Simulation summary

| formula | symmetry | case | method | remark | result |
|---|---|---|---|---|---|
| cubic YOF | No. 216 | (110) surface, top layer YOF, then YOF | r2SCAN meta-GGA | - | surface energy per unit area 1.10 J/m2 |
| HfSiO4 | - | copper diffusing interstitially, zircon-type, 1+ charge state | RPA+ on r2SCAN's orbitals | this method missed its lab check | barrier height for migration in the [0 0 1] direction 0.05 eV |
| orthorhombic Sc2InSe4 | No. 63 | (100) surface, top layer Sc2InSe4, then Sc2InSe4 | r2SCAN meta-GGA | - | surface energy per unit area 0.64 J/m2 |
| rhombohedral ScRh3Si7 | No. 167 | (0001) surface, top layer half a layer of Sc, then 3 Si | r2SCAN meta-GGA | - | surface energy per unit area 1.59 J/m2 |